Computed values

At the r2SCAN level, ScNbSi [Pnma] shows a mean surface energy of the equilibrium shape of 1.774 J/m², a share of the equilibrium shape on its main form of face of 26 %, a flatness of the equilibrium shape of 1.11, an elongation of the equilibrium shape of 1.01, a sphericity of the equilibrium shape of 0.95 and a formation energy of a 5 nm particle of -0.382 eV per atom. At the r2SCAN level, the (100) surface of NaCdGeAs2 [P-1] shows an ionization energy of 3.38 eV.